Simulation summary

ordered In₀.₆Ga₀.₄As (space group Imm2) by LDA (remark: doubtful: it includes the strain energy of another functional's geometry) => enthalpy of formation -0.24 eV/atom
TaSr₂O₄ (space group I4/mmm), at 2 GPa by PBEsol (remark: without LO-TO splitting) => highest-frequency Γ mode without LO–TO splitting 670 cm-1
YSc₃O₆ (space group P3m1) by PBEsol (remark: without LO-TO splitting) => highest-frequency Γ mode without LO–TO splitting 613 cm-1
SnAgSc (space group F4̄3m) by PBEsol => unit-cell parameter a 6.425 Å, mass per unit volume 6.800 g cm⁻³, average nearest-neighbor distance ⟨d_NN⟩ 2.782 Å
YSc3In2N6 (space group P3m1), +1.5% biaxial strain in the (10-10) plane by PET-OMat-S (machine-learned potential) => energy difference ΔE with respect to the unstrained lattice 6.357 meV/atom, avg. in-plane stress (+ = tension) 5.275 GPa
Pt4Pd3Si (space group I4/mmm) by PBEsol => lowest ω_opt(Γ) (< 0 if imaginary) 74.29 cm-1
LiNi₂ (space group P3̄m1) by mBEEF => density of states N(E) averaged over approximately E_F ± 0.4 eV 0.775 states/eV per atom, spin polarization near E_F -63.48 %, largest local magnetic moment (spin contribution) 0.660 μ_B
ordered AlSb₀.₇₅As₀.₂₅ (space group R3̄m) by PET-MAD-S 1.6 (machine-learned potential) (remark: without LO-TO splitting) => highest-frequency Γ mode without LO–TO splitting 272 cm-1